DFT results

RhCp(CO)2 adsorbed on Rh(111) / rev-vdW-DF2 (remark: this method missed its lab check) / adsorption energy ΔE_ads (exothermic negative) -3.17 eV / formation energy ΔEf with respect to solid rhodium and gaseous CH4, H2O and H2 6.98 eV
SiH2/Ge(100) adsorption system, bare p(2×2) substrate with buckled dimers, intact molecule, surface coverage 0.78 nm^-2 / HSE06-D3//r2SCAN+rVV10 (remark: the same calculation in r2SCAN+rVV10 missed its lab check) / adsorbate binding energy Eb (more negative = stronger binding) -3.12 eV
adsorbed BH2Cl on Mo(111) / rev-vdW-DF2 (remark: this method missed its lab check; some starts fell apart, so it may be short-lived) / adsorption energy ΔE_ads (exothermic negative) -2.55 eV / formation energy w.r.t. BH3(g) + HCl(g) + H2(g) -3.51 eV
ZnEt2 adsorbed on hydroxylated α-Al2O3(0001), with 15.3 bridging OH per nm², intact molecule, surface coverage 0.73 nm^-2 / HSE06-D3//r2SCAN+rVV10 (remark: not checked against measurements) / adsorbate binding energy Eb (more negative = stronger binding) -0.95 eV
H2 on the (0001) surface of ruthenium precovered with 11.8 oxygen atoms per nm², lateral cell area: 1.02 nm² / optB88-vdW//rev-vdW-DF2 (remark: the same calculation in rev-vdW-DF2 missed its lab check on clean surfaces; a stray imaginary mode, so a lower structure may lie near) / adsorption energy ΔE_ads (exothermic negative) -0.10 eV
benzaldehyde adsorbed on hydroxylated monoclinic ZrO2(-111), with 4.5 bridging OH per nm², intact molecule, surface coverage 0.75 nm^-2 / ωB97M-V//r2SCAN+rVV10 (remark: not checked against measurements; a bond of the surface opens) / adsorbate binding energy Eb (more negative = stronger binding) -1.52 eV
Hf(OiPr)4 adsorbed on Si(100)-(2×1), with one H on each dimer atom, coverage 0.42 per nm², intact / rev-vdW-DF2//r2SCAN+rVV10 (remark: not checked against measurements; counts from the monomer, though the vapour can be largely dimers) / adsorbate binding energy Eb (more negative = stronger binding) -0.73 eV
SiMe3Cl adsorbed on a free monolayer of MoS2, with one top S in 16 missing, coverage 0.72 per nm², intact / r2SCAN+rVV10 (remark: not checked against measurements) / adsorbate binding energy Eb (more negative = stronger binding) -0.44 eV